{"formula": "KU(PO4)2", "sg": "R-3, #148", "xc": "r2SCAN+U", "electron DOS effective mass [m0]": 10, "300 K effective density of conduction-band states N_C [cm^-3]": 8e+20, "energy offset of the next same-spin conduction band [eV]": 0.02, "absolute energy difference between the majority- and minority-spin conduction band edges [eV]": 0.15, "m*_DOS,h [m0]": 14, "N_v at room temperature [cm^-3]": 1.4e+21}
{"formula": "Cs2OsS4", "sg": "P21/m", "xc": "r2SCAN+rVV10 shifted to the HSE06 gap", "n_∞": 2.40, "clamped-ion dielectric permittivity ε(∞)": 5.76, "589 nm refractive index": 2.63, "Δn(λ → ∞)": 0.188, "birefringence (λ = 589 nm)": 0.551, "photon energy hν at the 1 per micron onset of direct absorption [eV]": 1.46}
{"formula": "ScZr9In2", "sg": "P4/mmm, #123", "xc": "r²SCAN", "Sc 3d electron count per atom (filled states)": 1.7, "occupied Sc 3d band centre relative to E_F [eV]": -1.14, "Zr 4d electron count per atom (filled states)": 3.1, "occupied Zr 4d band centre relative to E_F [eV]": -1.33, "In 5s electron count per atom (filled states)": 1.1, "occupied In 5s band centre relative to E_F [eV]": -6.24}
{"formula": "HfPdCu", "sg": "P4/nmm, #129", "xc": "r²SCAN", "theoretical energy gap including spin-orbit interaction [eV]": 0.00}
{"formula": "K2Pa2UTe6", "sg": "C2/m, #12", "xc": "r2SCAN+rVV10", "ΔH_f [eV per atom]": -1.14}
{"formula": "aluminum orthoarsenate", "sg": "Cmcm, #63", "xc": "r2SCAN shifted to the HSE06 gap", "n_∞": 1.76, "clamped-ion dielectric permittivity ε(∞)": 3.10, "589 nm refractive index": 1.78, "Δn(λ → ∞)": 0.028, "birefringence (λ = 589 nm)": 0.026, "Abbe coefficient": 60, "expt.": "AlAsO4 (trigonal, P3121): refractive index = 1.596 (at 589.6 nm)"}
{"formula": "Li4FeVTe2O12", "sg": "P1, #1", "xc": "r2SCAN+U shifted to the HSE06 gap", "n_∞": 2.20, "clamped-ion dielectric permittivity ε(∞)": 4.84, "589 nm refractive index": 2.33, "Δn(λ → ∞)": 0.035, "birefringence (λ = 589 nm)": 0.040, "Abbe coefficient": 10}
{"formula": "caesium hexatantalate", "sg": "I4/m, #87", "xc": "r²SCAN", "pressure coefficient of the band gap dE_g/dP [meV/GPa]": 257, "theoretical band gap volume deformation potential [eV]": -6.50, "B [GPa]": 25.3}